Computed values

compound & case & theory & remark & harmonic normal-mode frequency [cm-1] \\
\hline
(101)-oriented alpha-cristobalite SiO$_{2}$ with 4.9 Q3 Si-OH surface sites per nm² & band of the O-H stretch of weakly hydrogen-bonded OH bonded to Si (the lower in wavenumber of 2 such; one mode per cell) at the reacting site before the step In-O-H* + HfCl4 → In-O-HfCl3* + HCl (earlier: InMe3 binds at O-H and loses Me as CH4, then H2O replaces the grafted group's Me with OH, releasing CH4 (twice)), lateral cell size 1.6 nm² & rev-vdW-DF2 & such values missed their lab check in r2SCAN+rVV10 & 3562 \\